DFT results

Sn2GePb5 (space group P3m1, no. 156) | PET-OMat-S (machine-learned potential) | lowest optical-branch frequency at the BZ center (negative for an imaginary mode): 12.42 cm^-1